With BEEF-vdW on rev-vdW-DF2 geometries, we obtain for an ordered monolayer of the phosphonic acid C8H19O3P (R-PO(OH)2 → RPO3* + H2, R = octyl) on bare W(110) substrate (Γ = 4.72 molecules nm⁻², 1/cell) (remark: not checked against measurements) a reaction energy per molecule (from the uncoated surface and the gas, negative if favourable) of -3.45 eV and a work function of the uncoated surface of 5.07 eV. Calculations on an ordered monolayer of the thiol C7H8S (R-SH → RS* + ½ H2, R = benzyl) on bare Cu(111) substrate (Γ = 4.55 molecules nm⁻², 2/cell) with r²SCAN+rVV10 on rev-vdW-DF2 geometries (remark: not checked against measurements; without the metal adatoms that real thiolates bind) yield a reaction energy per molecule (from the uncoated surface and the gas, negative if favourable) of -1.80 eV.